Q: What does r2SCAN+U give for CoIn2NpO8 (C2/m, No. 12)?
A: The 3d-projected electron count per Co site in the occupied bands is 7.0, the Co 3d-band center vs. VBM (occupied states) is -3.18 eV, the 5s-projected electron count per In site in the occupied bands is 0.5, the In 5s-band center vs. VBM (occupied states) is -5.23 eV, the 5p-projected electron count per In site in the occupied bands is 0.7 and the In 5p-band center vs. VBM (occupied states) is -3.58 eV.

Task: estimate the r2SCAN+rVV10 result for Se5Tl4U (I4/m, No. 87).
Answer: 4p-projected electron count per Se site in the occupied bands 4.3 and Se 4p-band center vs. VBM (occupied states) -1.79 eV

Q: What does DFT (r2SCAN) give for Au2Ga3 (P-3m1, No. 164)?
A: The 5d-projected electron count per Au site in the occupied bands is 9.5, the centre of gravity of the occupied Au 5d states with respect to the Fermi energy is -5.43 eV, the 4s-projected electron count per Ga site in the occupied bands is 1.3, the centre of gravity of the occupied Ga 4s states with respect to the Fermi energy is -6.11 eV, the 4p-projected electron count per Ga site in the occupied bands is 2.0 and the centre of gravity of the occupied Ga 4p states with respect to the Fermi energy is -4.18 eV.

Q: What does DFT (r2SCAN) give for LaMg2N4Ta (Pmn2_1, No. 31)?
A: The 5d-projected electron count per La site in the occupied bands is 1.6, the La 5d-band center vs. VBM (occupied states) is -2.20 eV, the 4f-projected electron count per La site in the occupied bands is 0.2, the La 4f-band center vs. VBM (occupied states) is -1.40 eV, the 5d-projected electron count per Ta site in the occupied bands is 2.9 and the Ta 5d-band center vs. VBM (occupied states) is -2.70 eV.

Q: What does r2SCAN+rVV10 give for K2NaZn2H5C4O14 (P2_1/c, No. 14)?
A: The 2p-projected electron count per C site in the occupied bands is 1.4, the C 2p-band center vs. VBM (occupied states) is -6.08 eV, the 2p-projected electron count per O site in the occupied bands is 4.9 and the O 2p-band center vs. VBM (occupied states) is -3.46 eV.

Task: estimate the DFT (r2SCAN) result for Y3PdAg2In3 (P-62m).
Answer: 5s-projected electron count per In site in the occupied bands 1.2, centre of gravity of the occupied In 5s states with respect to the Fermi energy -5.83 eV, 5p-projected electron count per In site in the occupied bands 2.4 and centre of gravity of the occupied In 5p states with respect to the Fermi energy -2.31 eV

Task: estimate the r2SCAN+rVV10 result for Cu3SbTe4 (I-42m, No. 121).
Answer: 3d-projected electron count per Cu site in the occupied bands 9.8, centre of gravity of the occupied Cu 3d states with respect to the Fermi energy -2.72 eV, 5s-projected electron count per Sb site in the occupied bands 1.7, centre of gravity of the occupied Sb 5s states with respect to the Fermi energy -10.31 eV, 5p-projected electron count per Sb site in the occupied bands 2.9 and 5s-projected electron count per Te site in the occupied bands 1.8

Task: estimate the DFT (r2SCAN) result for SrRhAsF (P4/nmm).
Answer: 2p-projected electron count per F site in the occupied bands 5.8 and centre of gravity of the occupied F 2p states with respect to the Fermi energy -6.99 eV

Task: estimate the DFT (r2SCAN) result for CrRh6V3 (P2_1/m, No. 11).
Answer: 3d-projected electron count per V site in the occupied bands 3.8, centre of gravity of the occupied V 3d states with respect to the Fermi energy -2.01 eV, 3d-projected electron count per Cr site in the occupied bands 4.9, centre of gravity of the occupied Cr 3d states with respect to the Fermi energy -2.12 eV, 4d-projected electron count per Rh site in the occupied bands 8.2 and centre of gravity of the occupied Rh 4d states with respect to the Fermi energy -3.13 eV

Task: estimate the r2SCAN+rVV10 result for CaAg2SnSe4 (I222).
Answer: 4d-projected electron count per Ag site in the occupied bands 9.8, Ag 4d-band center vs. VBM (occupied states) -4.39 eV, 5s-projected electron count per Sn site in the occupied bands 1.3, Sn 5s-band center vs. VBM (occupied states) -9.34 eV, 5p-projected electron count per Sn site in the occupied bands 2.1 and 4p-projected electron count per Se site in the occupied bands 4.8

Q: What does DFT (r2SCAN) give for Ba2InO6Zr (P4/mmm, No. 123)?
A: The 4d-projected electron count per Zr site in the occupied bands is 1.9, the centre of gravity of the occupied Zr 4d states with respect to the Fermi energy is -2.63 eV, the 2p-projected electron count per O site in the occupied bands is 5.0 and the centre of gravity of the occupied O 2p states with respect to the Fermi energy is -1.51 eV.

Q: What does DFT (r2SCAN) give for KVO2(SeO4)·H2O (P2_1/c, No. 14)?
A: The 3p-projected electron count per K site in the occupied bands is 6.0, the K 3p-band center vs. VBM (occupied states) is -10.50 eV, the 3d-projected electron count per V site in the occupied bands is 2.9, the V 3d-band center vs. VBM (occupied states) is -2.59 eV, the 1s-projected electron count per H site in the occupied bands is 0.4 and the H 1s-band center vs. VBM (occupied states) is -6.89 eV.

Q: What does DFT (r2SCAN) give for Hf2P2Ti3 (C2/m, No. 12)?
A: The 5d-projected electron count per Hf site in the occupied bands is 3.2, the centre of gravity of the occupied Hf 5d states with respect to the Fermi energy is -2.02 eV, the 3d-projected electron count per Ti site in the occupied bands is 3.0, the centre of gravity of the occupied Ti 3d states with respect to the Fermi energy is -1.62 eV, the 3p-projected electron count per P site in the occupied bands is 3.8 and the centre of gravity of the occupied P 3p states with respect to the Fermi energy is -4.45 eV.

Q: What does DFT (r2SCAN) give for Ni2TeY5 (I4/mcm, No. 140)?
A: The 4d-projected electron count per Y site in the occupied bands is 2.2, the centre of gravity of the occupied Y 4d states with respect to the Fermi energy is -1.72 eV, the 3d-projected electron count per Ni site in the occupied bands is 8.8, the centre of gravity of the occupied Ni 3d states with respect to the Fermi energy is -1.93 eV, the 5s-projected electron count per Te site in the occupied bands is 1.6 and the centre of gravity of the occupied Te 5s states with respect to the Fermi energy is -12.67 eV.

Q: What does DFT (r2SCAN) give for In2Pd2Sc (R-3m, No. 166)?
A: The 3d-projected electron count per Sc site in the occupied bands is 1.8, the centre of gravity of the occupied Sc 3d states with respect to the Fermi energy is -2.34 eV, the 4d-projected electron count per Pd site in the occupied bands is 9.3, the centre of gravity of the occupied Pd 4d states with respect to the Fermi energy is -3.37 eV, the 5s-projected electron count per In site in the occupied bands is 1.1 and the centre of gravity of the occupied In 5s states with respect to the Fermi energy is -6.36 eV.

Task: estimate the DFT (r2SCAN) result for Nb2O12Sr3Zr2 (R-3m, No. 166).
Answer: 4d-projected electron count per Zr site in the occupied bands 1.8, Zr 4d-band center vs. VBM (occupied states) -3.06 eV, 4d-projected electron count per Nb site in the occupied bands 2.5, Nb 4d-band center vs. VBM (occupied states) -3.78 eV, 2p-projected electron count per O site in the occupied bands 5.0 and O 2p-band center vs. VBM (occupied states) -2.10 eV